When La_Hf in HfO₂ (space group Pca2₁) (q = +2, S = 3/2, approximately C1 symmetry) is calculated with HSE06 (remark: a lower, rearranged state exists; the ground state is unsure; the defect's images may have set the spin's place; the electron may be partly the host's own), the net spin on all the Hf atoms is -0.10 electrons, the net spin on all the La atoms is 0.04 electrons and the net spin on all the O atoms is 3.05 electrons.
When a vacancy of Si in HfSiO4 (space group I41/amd) (charge +2, spin 2, about Cs symmetry) is calculated with DD-PBE0 on HSE06 geometries (remark: a lower, rearranged state exists; the state is in doubt), the net spin on all the Hf atoms is -0.06 electrons, the net spin on all the O atoms is 4.07 electrons and the net spin on all the Si atoms is -0.01 electrons.